At the DFT-r2SCAN level, CoAgBi6 (R-3, rhombohedral) (using the CoAgSn6 cell parameters) shows a calculated energy band gap of 0.0 eV.

At the rev-vdW-DF2 level, ordered IrRh2Al1.5Ga1.5 (Pmmm, orthorhombic) (+2.4% strain applied along the [100] axis) shows a calculated energy band gap of 0.0 eV.

According to DFT-r2SCAN, ordered Ba0.5Sr0.5ZrO3 (Pmma, orthorhombic) (Pmma-ordered, unlike-pair fraction 67%) has a calculated energy band gap of 3.9 eV.

At the N12-SX level, Se2S (P1, triclinic) (-1.2% biaxial strain parallel to (001)) shows a calculated energy band gap of 2.4 eV.

At the HSE06+D3 level, Ga2AlB3N6 (P-62m, hexagonal) shows a calculated energy band gap of 3.3 eV.

At the DFT-r2SCAN level, ordered Hf0.25Ti0.75Ge (Pmmm, orthorhombic) (applied [100]–[010] shear of +1.12%) shows a calculated energy band gap of 0.0 eV.

According to MVS, Ga2AlTe4 (Fmm2, orthorhombic) has a calculated energy band gap of 0.0 eV.

According to TASK, ruthenocene (C10H10Ru) has a calculated energy band gap of 4.2 eV.